Calculations on [Ga(H2O)6]³⁺(aq) + CH5N(aq) ⇌ [Ga(CH5N)(H2O)5]³⁺(aq) + H2O (ligand, in any protonation state: methylamine) with ωB97M-V/SMD//B3LYP-D4 with 12 explicit outer waters (remark: this method missed its lab check; the method's mean absolute error on like measurements is 1.8 log units) yield a log10 of the binding constant at 25 °C of 6.8 and a standard Gibbs energy of reaction at 25 °C of -38.9 kJ/mol. Calculations on Cu(H2O)4+ + C2H3O2- = Cu(C2H3O2)(H2O) + 3 H2O (in aqueous solution) (ligand, in any protonation state: acetate) with ωB97M-V/SMD//B3LYP-D4 with 12 explicit outer waters (remark: this method missed its lab check; the method's mean absolute error on like measurements is 1.8 log units) yield a log10 of the binding constant at 25 °C of 1.6 and a standard Gibbs energy of reaction at 25 °C of -9.3 kJ/mol. Calculations on the aqueous equilibrium [CoCl3(H2O)3]⁻ + Cl⁻ ⇌ [CoCl4]²⁻ + 3 H2O with ωB97M-V/SMD//B3LYP-D4 with 12 explicit outer waters (remark: this method missed its lab check; the method's mean absolute error on like measurements is 1.8 log units) yield a log10 of the binding constant at 25 °C of -4.1 and a standard Gibbs energy of reaction at 25 °C of 23.4 kJ/mol. With ωB97M-V/SMD//B3LYP-D4 with 12 explicit outer waters plus a DLPNO-CCSD(T) correction found without them, we obtain for the reaction [Au(H2O)2]⁺ + C2H7NO ⇌ [Au(C2H7NO)(H2O)]⁺ + H2O in aqueous solution (ligand, in any protonation state: ethanolamine) (remark: the same calculation in ωB97M-V/SMD missed its lab check; the method's mean absolute error on like measurements is 2.3 log units) a log10 of the binding constant at 25 °C of 11.7. With LC-ωPBE-D3(BJ)/SMD//B3LYP-D4 with no outer waters, we obtain for the aqueous equilibrium [Co(H2O)6]²⁺ + C4H5NO4²⁻ ⇌ [Co(C4H5NO4)(H2O)3] + 3 H2O (ligand, in any protonation state: iminodiacetate) (remark: the same calculation in ωB97M-V/SMD missed its lab check; the method's mean absolute error on like measurements is 8.8 log units) a log10 of the binding constant at 25 °C of 22.9. With DLPNO-CCSD(T)/CBS//B3LYP-D4 plus ωB97M-V/SMD solvation with no outer waters, we obtain for the aqueous-phase complex formation step [CoCl2(H2O)4]⁺ + Cl⁻ ⇄ [CoCl3(H2O)3] + H2O (remark: the same calculation in ωB97M-V/SMD missed its lab check; the method's mean absolute error on like measurements is 9.5 log units; a closed shell was kept, though an open one is lower; a large T1 diagnostic) a log10 of the binding constant at 25 °C of 11.7. With PBE0-D3(BJ)/SMD//B3LYP-D4 with 12 explicit outer waters, we obtain for [Ru(H2O)6]²⁺ + C2H2N3⁻ = [Ru(C2H2N3)(H2O)5]⁺ + H2O (aqueous) (ligand, in any protonation state: 1,2,4-triazole) (remark: the same calculation in ωB97M-V/SMD missed its lab check; the method's mean absolute error on like measurements is 2.2 log units; a structure keeps a stray imaginary mode) a log10 of the binding constant at 25 °C of 14.3. With ωB97M-V/SMD//B3LYP-D4 with 12 explicit outer waters, we obtain for the aqueous equilibrium [Fe(H2O)6]³⁺ + C2H8N2 ⇌ [Fe(C2H9N2)(OH)(H2O)4]³⁺ + H2O (ligand, in any protonation state: ethylenediamine) (remark: this method missed its lab check; the method's mean absolute error on like measurements is 1.8 log units; a structure keeps a stray imaginary mode) a log10 of the binding constant at 25 °C of 9.6 and a standard Gibbs energy of reaction at 25 °C of -54.6 kJ/mol. Calculations on [Bi(H2O)8]³⁺(aq) + NH2OH(aq) ⇌ [Bi(NH2OH)(H2O)7]³⁺(aq) + H2O (ligand, in any protonation state: hydroxylamine) with DLPNO-CCSD(T)/CBS//B3LYP-D4 plus ωB97M-V/SMD solvation with no outer waters (remark: the same calculation in ωB97M-V/SMD missed its lab check; the method's mean absolute error on like measurements is 9.5 log units) yield a log10 of the binding constant at 25 °C of 4.0. Calculations on [Ce(HO2)(H2O)6]²⁺ + HO2⁻ = [Ce(HO2)2(H2O)5]⁺ + H2O (aqueous) (ligand, in any protonation state: peroxide) with r²SCAN-D4/SMD//B3LYP-D4 with no outer waters (remark: the same calculation in ωB97M-V/SMD missed its lab check; the method's mean absolute error on like measurements is 8.8 log units; Ce's f orbital was held fixed, which can move it by several kJ/mol) yield a log10 of the binding constant at 25 °C of 11.5. With PBE0-D3(BJ)/SMD//B3LYP-D4 with no outer waters, we obtain for C4H2O4²⁻ binding to [In(H2O)6]³⁺ in water to give [In(C4H3O4)(OH)(H2O)4]⁺ with release of H2O (ligand, in any protonation state: maleate) (remark: the same calculation in ωB97M-V/SMD missed its lab check; the method's mean absolute error on like measurements is 8.8 log units) a log10 of the binding constant at 25 °C of 17.4. Calculations on [Ni(H2O)6]²⁺ + H3SiO4⁻ = [Ni(H3SiO4)(H2O)5]⁺ + H2O (aqueous) (ligand, in any protonation state: silicate) with LC-ωPBE-D3(BJ)/SMD//B3LYP-D4 with no outer waters (remark: the same calculation in ωB97M-V/SMD missed its lab check; the method's mean absolute error on like measurements is 8.8 log units) yield a log10 of the binding constant at 25 °C of 10.5.